Task: estimate the LAK on r²SCAN geometries result for an O atom (bonded to 1 In, 1 Ga and 1 Zn at 1.79 to 2.05 Å) in a-InGaZnO4 (cooling rate 3 K/ps) (defect-free, quenched sample 2) (remark: such values missed their lab check; a learned potential made the glass).
Answer: ¹⁷O NMR quadrupolar coupling parameter C_Q 4.04 MHz